Task: estimate the HSE06 result for Rb₂TeO₂F₄ in I4/m (-2.4% [001] uniaxial strain, lateral dimensions fixed).
Answer: calculated Eg 5.33 eV

Task: estimate the LDA result for BaAgZn₂Ga in Imm2 (under 2 GPa pressure).
Answer: average volume per atom 20.3 Å³ per atom